Compound, Symmetry, Functional, Remark, Highest zone-center phonon [cm-1]
trigonal HfTi2SnC4, P3m1, PBEsol, without LO-TO splitting, 691
hexagonal YRu6P4, P-6m2, PET-OMAD-S (machine-learned potential), without LO-TO splitting, 414